First-principles data

Al(CH3CH(CH2)CH3)(Me-amd) dissociation to Al(CH3CH(CH2)CH3) + Me-amd on CoAl(110) (Al/Co-terminated, all species adsorbed), Me-amd: N,N'-dimethylacetamidinate / RPBE//rev-vdW-DF2 (remark: this method puts whole depositions too far uphill) / reaction energy with each species adsorbed separately -0.19 eV
gas-phase reaction Zr(NMe2)3(OMe) → Zr(NMe2)2(OMe) + NMe2 / PBE0-D3(BJ) / initial-state Zr-N bond length for the ligand that is lost 2.046 angstrom / total Mayer-Wiberg bond order to the leaving ligand 0.95 / relaxed force constant of the breaking bond 281 N/m / q_Bader(leaving ligand) in the reactant -0.59 e / bond snapping energy (electronic, unrelaxed fragments) 388 kJ mol⁻¹
Cl atom adsorbed on bare InAs(110), adsorbate surface density 0.64 × 10¹⁸ m⁻² / r2SCAN+rVV10 (remark: a self-trapped state could be lower; the gap nearly closes, so it's sensitive to the cell and method) / closest bonding distance of adsorbate Cl to surface In 2.40 angstrom
TaI5···CH3OH precursor complex on the gas-phase protolysis pathway to Ta(CH3O)I4 + HI, singlet state / PBE0-D3(BJ)//ωB97X-D3(BJ) (remark: not checked against measurements) / H(298 K) − ΣH(free reactants, 298 K) -70.5 kJ mol⁻¹